Simulation summary

Formula  Space group  System  Functional  Remark  Result
Cs2Li2US4  C2/m  -  r2SCAN+rVV10  -  spin splitting between the valence band edges 1.36 eV
tetragonal Sm2Pd2Pb  #127  -  DFT (r2SCAN)  -  ΔE_hull 0.0 meV atom⁻¹; formation energy with SOC -0.887 eV per atom
hilgardite-type Eu2B5O9Br  -  -  r2SCAN+U  -  paramagnetic Curie temperature θp 2.2 K
tetragonal Zr2PtGa2  #127  -  DFT (r2SCAN)  -  EFG Vzz (Pt) -7.46 ×10²¹ V/m²; EFG asymmetry parameter η at the Pt site 0.00
rhombohedral LaAgTeS  #166  electrons in the conduction band  HSE06+SOC  -  Seebeck coefficient (1e+18 cm⁻³ doping, 900 K) -712 μV/K; Seebeck coefficient (1e+19 cm⁻³ doping, 900 K) -513 μV/K; Seebeck coefficient (1e+20 cm⁻³ doping, 900 K) -317 μV/K; Seebeck coefficient (1e+21 cm⁻³ doping, 900 K) -137 μV/K
AgMnZrS4  Imma  -  r2SCAN+SOC  -  orbital contribution to the Mn magnetic moment with spins oriented along the c axis -0.006 μB; orbital contribution to the Mn magnetic moment with spins oriented along the a axis 0.003 μB
Cu3TaS4(100) [P-43m]/LuN(100) [Fm-3m] interface  -  -  r2SCAN+rVV10  -  separation work 0.95 J/m^2; interfacial dipole 1.49 eV
monoclinic BaMo3O10  #14  point defect Y_Ba, defect formation energy minimized over growth conditions  r2SCAN with HSE06 band edges  further charges may be stable  defect formation energy at the valence band maximum (q = +1) -1.37 eV; defect formation energy at the valence band maximum (q = 0) 1.80 eV
monoclinic TaNiIr  #12  Mössbauer signal from 193Ir nuclei  DFT (r2SCAN)  -  quadrupolar splitting for Ir 0.86 mm/s; EFG Vzz (Ir) 5.25 ×10²¹ V/m²; EFG asymmetry parameter η at the Ir site 0.64
triclinic U3O8(OH)2  #2  -  DFT (r2SCAN)  -  polaron-renormalised hole mass 19 mₑ
monoclinic YTiIrO6  #15  -  r2SCAN shifted to the HSE06 gap  -  optical absorption coefficient for vertical transitions at a wavelength of 589 nm 19 per μm
monoclinic Rb6AuH3Cl2  #12  -  r2SCAN+rVV10  -  EFG Vzz (Au) 2.93 ×10²¹ V/m²; EFG asymmetry parameter η at the Au site 0.67; Au quadrupolar coupling constant CQ (absolute value) 38.8 MHz; highest ν_NQR(Au) 20.8 MHz
triclinic AgMnF6  #2  -  r2SCAN+U  -  rms displacement of F along the a axis at 298 K 0.138 Å; b-axis RMS displacement of F at 298 K 0.143 Å; rms displacement of F along c at 298 K 0.139 Å
C(100) [Fd-3m]/CaSnF6(11-20) [R-3] interface  -  -  r2SCAN+rVV10  -  interfacial dipole -0.56 eV
monoclinic Ba3O2Cl  #12  -  r2SCAN+rVV10  -  formation energy from the elements -2.61 eV per atom
monoclinic BaPd2SnS4  #5  -  r2SCAN shifted to the HSE06 gap  -  n at 589 nm 2.82